{"compound": "the reaction CH3CCHC(CH3)O* → CH3C(O)CHCCH2* + H* on Al/Cu-terminated η2-CuAl(001) (axes b < c < a)", "method": "rev-vdW-DF2", "remark": "not checked against measurements", "energy of reaction with all species adsorbed separately [eV]": 0.12}
{"compound": "InAlP2", "space_group": "P-4m2", "system": "Sn on In's site", "method": "hybrid DFT (HSE06)", "remark": "a lower state may be missing; a charge may not be stable; this method missed its lab check on levels", "zero-phonon transition energy for hole capture by the q = 0 defect [eV]": 2.11, "E_rel (h⁺ capture at q = 0) [eV]": 0.14, "mean phonon energy ħω for hole capture at q = 0 [meV]": 40, "lower bound on the electron–phonon coupling strength (Huang–Rhys S) for hole capture at defect charge 0": 3.6, "classical hole capture barrier (q = 0) [eV]": 6.71, "luminescence peak if a centre of charge 0 captures a hole radiatively [eV]": 1.97}
{"compound": "gaseous EtNH2", "system": "name: ethylamine", "method": "G0W0@ωB97X-D3(BJ)//ωB97X-D3(BJ)", "remark": "not checked against measurements", "binding energy of occupied level 8, counted from the highest, with levels of like energy grouped [eV]": 20.6, "binding energy of occupied level 9, counted from the highest, with levels of like energy grouped [eV]": 23.8, "binding energy of occupied level 10, counted from the highest, with levels of like energy grouped [eV]": 27.9}
{"compound": "anatase (titanium(IV) oxide)", "system": "Al-for-Ti substitution paired with an Y-for-Ti substitution, charge -1, spin 1/2, about Cs symmetry, nucleus: O with 3 Ti at 1.92 to 2.00 Å, 2.69 Å from the atom with the most spin, mean of 2 alike", "method": "r2SCAN on HSE06 geometries", "remark": "this charge is never the stable one; the sign means little, as η is near 1", "¹⁷O quadrupolar coupling constant C_Q [MHz]": -0.98}
{"compound": "bare wurtzite ZnO(10-10)", "system": "ordered monolayer of the amine C8H19N (R-NH2 → RNH2*, R = octyl), 3.98 molecules per nm², 2 per cell", "method": "rev-vdW-DF2", "remark": "this kind of calculation missed its lab check; such tilts were far too large", "average angle between the molecular tails and the surface normal [deg]": 47.5}
{"compound": "non-crystalline Ga-Zn oxide of metal composition Ga:Zn = 1:5", "system": "Zn atom (bonded to 3 O and 1 H; to 4 O without the defect; 1.81 Å from the defect) at an O vacancy holding two H (charge 0; as two H on metals; the missing O was bonded to 2 Ga and 1 Zn; nearest metals Ga at 1.8 Å, Zn at 2.0 Å, Ga at 2.8 Å, Zn at 3.2 Å and Zn at 3.3 Å)", "method": "DFT (r2SCAN)", "remark": "such values missed their lab check; a learned potential made the glass; includes a lasting rearrangement of the glass", "QCC C_Q for Zn-67 [MHz]": 21.8, "asymmetry parameter of the nuclear quadrupole interaction": 0.74}
{"compound": "a single H adatom on Nb(110)", "method": "r2SCAN+rVV10", "d(ad–Nb), shortest, most stable site [Å]": 2.03, "Δz from the clean surface's topmost atom, at the most stable binding site [Å]": 1.08, "Bader charge at the lowest-energy site [e]": -0.61, "absolute Hirshfeld spin moment of the adatom at its most stable site [Bohr magnetons]": 0.00}
{"compound": "amorphous indium gallium zinc oxide with an atomic ratio of In:Ga:Zn = 4:1:1", "system": "O atom (neighbours Ga at 1.93 Å (which has 4 O), Ga at 2.08 Å (4 O), In at 2.13 Å (6 O), In at 2.21 Å (6 O); 2.58 Å from the defect) at interstitial H (charge -1; as H on metal; nearest metals Ga at 1.6 Å, In at 2.8 Å, In at 3.1 Å, In at 3.3 Å and Ga at 3.3 Å)", "method": "DFT (r2SCAN)", "remark": "not checked against measurements; a learned potential made the glass; usually not the lowest form at this charge; without the cell's charged background, about 0.2 eV higher per unit of positive charge; with the core hole its sign may differ", "initial-state ΔBE(O 1s) vs. the O mean in the defect-free film [eV]": -0.20, "O 1s BE shift (initial state only, same atom, defective minus pristine) [eV]": -0.77}
{"compound": "the aqueous oxidation of the Si-Si bond of SiH(SiH3)2-SiH3 (a cluster model of silicon) by H2O2 with HCl", "system": "3 further explicit waters, etchant at 1 mol/L, its parts already together, one-step oxidation", "method": "ωB97M-V/C-PCM//B3LYP-D4", "remark": "this method missed its lab check; another saddle is lower in this method", "log₁₀(k_TST/s⁻¹) per bond (25 °C, [preassociated etchant] = 1 M)": -14.2}
{"compound": "CoSi", "space_group": "P213", "system": "randomly placed B atoms on Si sites, 12.0 per 100 lattice sites, or 24% of the Si sites, begun with parallel moments", "method": "DFT-PBEsol", "mean absolute value of the on-site magnetic moments m_i [Bohr magnetons]": 0.07, "max. abs. site magnetic moment [Bohr magnetons]": 0.52}
{"compound": "CaMgSi2O6 glass", "system": "reaction Si-O + HF → Si-F + H-O of one molecule with one Si-O bond, at one 1.6 Å bond picked for a low transition state, with the attacked Si bonded to 4 O, and the leaving O to 1 Si and 2 Ca at angles of 94° and 134° to the bond, with the molecule beside it, before it reacts", "method": "r2SCAN+rVV10", "remark": "a learned potential made the glass; other bonds change too", "net charge on the attacked Si by Bader partitioning [e]": 3.22, "Bader effective charge of the departing O atom [e]": -1.58, "QTAIM charge of the molecule's F atom [e]": -0.80, "atoms-in-molecules (AIM) net charge of the transferred hydrogen [e]": 0.69}
{"compound": "H-terminated AlN(0001) apart from the reaction site", "system": "reaction C2H5* + H* → C2H6(g) (recombinative desorption) at two neighbouring top atoms (Al-C2H5 and Al-H), 3/4 ML H, 1.00 nm² supercell", "method": "HSE06-D3(BJ)//r2SCAN+rVV10", "remark": "not checked against measurements", "net reaction energy to the desorbed, separated products [eV]": 2.96}
{"compound": "aqueous-phase attack of H2O on the oxide of SiGe (modeled by the Ge(OH)F2-OSiH3 cluster) with rupture of the Ge–O bond", "system": "in neat water with 3 additional explicit waters, associative route", "method": "ωB97M-V/SMD//B3LYP-D4", "remark": "this method missed its lab check", "electronic energy of the pre-reaction complex with respect to the separated reactants [kJ/mol]": -32.3, "first-intermediate (adduct) electronic energy relative to the free reactants [kJ/mol]": -71.3, "relative electronic energy of TS2 (Ge–O bond forming, separated reactants = 0) [kJ/mol]": -49.7, "E_elec rel. to isolated reactants (2nd intermediate, adduct) [kJ/mol]": -72.3, "TS3 electronic energy relative to the sum of the isolated reactant energies (2-fold H transfer) [kJ/mol]": -44.6, "electronic energy of adduct INT3 minus the sum of the electronic energies of the isolated reactants [kJ/mol]": -45.3}
{"compound": "initially bare tetragonal SrTiO3(001), SrO-ended, after replacing 9.9 O per nm² by S", "system": "reaction O(surface) + H2S(g) → S(surface) + H2O(g), 1.21 nm² cell", "method": "RPA@PBEsol//r2SCAN+rVV10", "remark": "not checked against measurements; the slab may be too thin; this coverage is unstable against its neighbours, or a lower structure was missed", "coverage-averaged reaction energy, 0 → this coverage [eV]": 0.12}
{"compound": "cubic MgO (magnesium monoxide)", "space_group": "Fm-3m", "system": "Al-for-Mg substitution paired with a F-for-O substitution, charge-state-specific ground-state geometry", "method": "DD-r2SCAN", "remark": "the pair may not be bound; not checked against measurements", "relaxation volume for q = +2, E_F at the VBM [Å^3]": 0.7, "relaxation volume in charge state +2 with the Fermi level at the conduction band minimum [Å^3]": 21.4, "lower bound over defect orientations of the formation energy change per unit tensile biaxial strain in the (001) plane, charge +2, Fermi level at VBM [meV/%]": -22, "(dE_f/dε_∥)_max over orientations, (001) biaxial strain, tension positive, q = +2, E_F = E_VBM [meV/%]": 11, "dE_f/dε for uniaxial stress ∥ [110] (ε > 0 in tension, q = +2, E_F = E_VBM, min. over orientations) [meV/%]": -10, "strain coefficient of the formation energy (tension positive) for uniaxial loading along [110] with free lateral relaxation, most positive over orientations, charge +2, Fermi level at E_V [meV/%]": 5}
{"compound": "the aqueous cleavage of the Si-Sb bond of SiF3-SbH2 (a cluster model of antimony-doped silicon) by HF2⁻", "system": "3 further explicit waters, etchant at 1 mol/L, associative path", "method": "PBE0-D3(BJ)/SMD//B3LYP-D4", "remark": "this method missed its lab check", "G(TS4) − G(separated reactants) for H transfer at 25 °C [kJ/mol]": -6.9, "free energy of the product complex with respect to the isolated reactants at 25 °C [kJ/mol]": -97.8}